Simulation summary

AgAl2O(BO3)2 in C2
functional: r²SCAN
electron mass (at 6° from c): 4.9 m_e
electron mass (along b): 6.0 m_e
electron mass (at 6° from the normal to the bc plane): 21 m_e

RbK2InCl6 in R3
functional: r2SCAN+rVV10
electron mass (in the ab plane): 0.86 m_e
electron mass (along c): 0.77 m_e